1. amorphous Al2O3 with 7.2 OH per nm², reaction O-H* + MoO2Br2 → O-MoOBr2(OH)*, 1.11 nm² cell, gas at 10 Pa: transition-state theory on r²SCAN+rVV10 (remark: this method missed its lab check on sticking probabilities; includes a surface proton's move; one patch of a glass that a learned potential made; the product can fall back, so it assumes a further step that takes 1 s; the slab has a lower form; with estimated vibrations) base-10 logarithm of the per-site net rate in s⁻¹ at 150 °C, assuming no competing reactions -6.7, base-10 logarithm of the per-site net rate in s⁻¹ at 250 °C, assuming no competing reactions -5.4, base-10 logarithm of the per-site net rate in s⁻¹ at 350 °C, assuming no competing reactions -5.8, base-10 logarithm of the per-site net rate in s⁻¹ at 450 °C, assuming no competing reactions -7.0
2. amorphous SiO2 with 4.1 OH per nm², reaction O-H* + Ru(tmm)(CO)3 → O-Ru(CO)3(tmm·H)* (Ru(tmm)(CO)3 = tricarbonyl(trimethylenemethane)ruthenium) at a full inhibitor layer of trimethoxy(propyl)silane (bound by Si(nPr)(OMe)3 + H* → SiC5H13O2* + CH4O; 2.8 per nm²), less one molecule per cell,, 1.45 nm² cell, gas at 10 Pa: transition-state theory on optB88-vdW//r²SCAN+rVV10 (remark: not checked against measurements; an unconfirmed saddle; one patch of a glass that a learned potential made; the product can fall back, so it assumes a further step that takes 1 s; the slab has a lower form; with estimated vibrations) base-10 logarithm of the per-site net rate in s⁻¹ at 150 °C, assuming no competing reactions -8.3, base-10 logarithm of the per-site net rate in s⁻¹ at 250 °C, assuming no competing reactions -9.5, base-10 logarithm of the per-site net rate in s⁻¹ at 350 °C, assuming no competing reactions -10.2
3. amorphous Si3N4 with 4.3 NH2 and 4.3 NH per nm², reaction N-H* + MoO2Cl2 → N-MoO2Cl* + HCl at a full inhibitor layer of pinacolborane (bound by HBpin + H* → BC6H12O2* + H2; 1.7 per nm²), 1.16 nm² cell, gas at 10 Pa: transition-state theory on r²SCAN+rVV10 (remark: not checked against measurements; an unconfirmed saddle; its edge-sharing tetrahedra may be unusually reactive; one patch of a glass that a learned potential made; the slab has a lower form; with estimated vibrations) base-10 logarithm of the per-site net rate in s⁻¹ at 250 °C, assuming no competing reactions -4.3, base-10 logarithm of the per-site net rate in s⁻¹ at 400 °C, assuming no competing reactions -3.6, base-10 logarithm of the per-site net rate in s⁻¹ at 550 °C, assuming no competing reactions -3.2
4. bare Cu(111), reaction Hf(NMe2)4 → C8H23HfN4* + H* (by C-H scission; Hf(NMe2)4 = tetrakis(dimethylamido)hafnium) at a full inhibitor layer of butylphosphonic acid (bound by BuPO3H2 → PC4H10O3* + ½ H2; 5.4 per nm²), 1.48 nm² cell, gas at 10 Pa: transition-state theory on r²SCAN+rVV10 (remark: not checked against measurements; a surface atom is drawn up, over an unknown barrier; from a constrained structure, not a true saddle; the final products' energy is unknown; with estimated vibrations) base-10 logarithm of the per-site net rate in s⁻¹ at 150 °C, assuming no competing reactions -46.5, base-10 logarithm of the per-site net rate in s⁻¹ at 250 °C, assuming no competing reactions -38.7, base-10 logarithm of the per-site net rate in s⁻¹ at 350 °C, assuming no competing reactions -33.3
5. bare W(110), reaction Hf(OtBu)4 → Hf(OtBu)3* + OtBu* (Hf(OtBu)4 = tetrakis(tert-butoxo)hafnium) at a full inhibitor layer of trimethoxy(propyl)silane (bound by Si(nPr)(OMe)3 → SiC5H13O2* + CH2O* + ½ H2; 2.0 per nm²), 1.48 nm² cell, gas at 10 Pa: transition-state theory on optB88-vdW//r²SCAN+rVV10 (remark: not checked against measurements; from a constrained structure, not a true saddle; the final products' energy is unknown; the inhibitors move aside, over an unknown barrier; with estimated vibrations) base-10 logarithm of the per-site net rate in s⁻¹ at 150 °C, assuming no competing reactions -46.2, base-10 logarithm of the per-site net rate in s⁻¹ at 250 °C, assuming no competing reactions -38.7, base-10 logarithm of the per-site net rate in s⁻¹ at 350 °C, assuming no competing reactions -33.7
6. bare Ru(0001), reaction [C2H5S]* + HfCl4 → Cl* + [C2H5S]HfCl3 at a full inhibitor layer of diethyl disulfide (bound by Et2S2 → 2 C2H5S*; 2.5 per nm²), 1.57 nm² cell, gas at 10 Pa: transition-state theory on optB88-vdW//r²SCAN+rVV10 (remark: not checked against measurements; no saddle was found; the products lie above the transition state; with estimated vibrations) base-10 logarithm of the per-site net rate in s⁻¹ at 150 °C, assuming no competing reactions -7.5, base-10 logarithm of the per-site net rate in s⁻¹ at 250 °C, assuming no competing reactions -4.9, base-10 logarithm of the per-site net rate in s⁻¹ at 350 °C, assuming no competing reactions -3.2
7. a-HfO2 (6.7 OH/nm²), reaction O-H* + HfCl4 → O-HfCl3* + HCl at a full inhibitor layer of butanethiol (bound by BuSH + OH* → C4H9S* + H2O; 3.3 per nm²), less one molecule per cell,, 1.19 nm² periodic slab, gas held at 10 Pa: transition-state theory on rev-vdW-DF2//r²SCAN+rVV10 (remark: not checked against measurements; an unconfirmed saddle; one patch of a glass that a learned potential made; the separated products may be too high; with estimated vibrations) base-10 logarithm of the per-site net rate in s⁻¹ at 150 °C, assuming no competing reactions 3.5, base-10 logarithm of the per-site net rate in s⁻¹ at 250 °C, assuming no competing reactions 4.1, base-10 logarithm of the per-site net rate in s⁻¹ at 350 °C, assuming no competing reactions 4.1
8. bare (100) face of TiN, reaction CF3COOH → O2CCF3* + H* (with the H going to the surface's N), 1.16 nm² periodic slab, gas held at 10 Pa: transition-state theory on r²SCAN+rVV10 (remark: this method missed its lab check on sticking probabilities; no saddle was found; the product can fall back, so it assumes a further step that takes 1 s) base-10 logarithm of the per-site net rate in s⁻¹ at 150 °C, assuming no competing reactions 4.4, base-10 logarithm of the per-site net rate in s⁻¹ at 250 °C, assuming no competing reactions 4.3, base-10 logarithm of the per-site net rate in s⁻¹ at 350 °C, assuming no competing reactions 2.8, base-10 logarithm of the per-site net rate in s⁻¹ at 450 °C, assuming no competing reactions 0.5
9. Si(100)-(2×1) with two H per dimer, one on each dimer atom, reaction Si-H* + hexyne → Si-(hexyne·H)* (hexyne = 3-hexyne), 1.18 nm² periodic slab, gas held at 10 Pa: transition-state theory on ωB97M-V//r²SCAN+rVV10 (remark: r2SCAN+rVV10 missed its lab check on sticking probabilities; a higher saddle may lie on the way; an unconfirmed saddle) base-10 logarithm of the per-site net rate in s⁻¹ at 150 °C, assuming no competing reactions -17.6, base-10 logarithm of the per-site net rate in s⁻¹ at 250 °C, assuming no competing reactions -14.4, base-10 logarithm of the per-site net rate in s⁻¹ at 350 °C, assuming no competing reactions -12.2, base-10 logarithm of the per-site net rate in s⁻¹ at 450 °C, assuming no competing reactions -10.6
10. pristine Co(0001), reaction MoCp2H2 → MoH(C5H5)2* + H* (MoCp2H2 = bis(cyclopentadienyl)dihydridomolybdenum), 0.84 nm² periodic slab, gas held at 10 Pa: transition-state theory on optB88-vdW//r²SCAN+rVV10 (remark: r2SCAN+rVV10 missed its lab check on sticking probabilities; assumes that the H is carried off; crowded by its periodic images; the adsorbed molecule has a nearly broken bond) base-10 logarithm of the per-site net rate in s⁻¹ at 150 °C, assuming no competing reactions 4.2, base-10 logarithm of the per-site net rate in s⁻¹ at 250 °C, assuming no competing reactions 4.2, base-10 logarithm of the per-site net rate in s⁻¹ at 350 °C, assuming no competing reactions 4.1, base-10 logarithm of the per-site net rate in s⁻¹ at 450 °C, assuming no competing reactions 4.1